DFT results

OH-covered amorphous SiO₂ (4.1 nm⁻²), etch step (*O)2SiF(OH) + HF(g) + NH3(g) → (*O)2SiF2 + H2O(g) + NH3(g) (HF replacing OH, with NH3 as the proton's relay), at a site where one Si atom starts bonded to F at 1.59, O at 1.59, O at 1.61, O at 1.63 Å, 1.45 nm² cell by r²SCAN+rVV10 (remark: a proton is already shared or passed in the adsorbed state; one patch of a glass that a learned potential made; one site of one small amorphous model; the reference surface relaxed to a lower form; the surface is metastable, as it has a lower form) => ΔZPE for co-adsorbing both reactant molecules prior to reaction 0.21 eV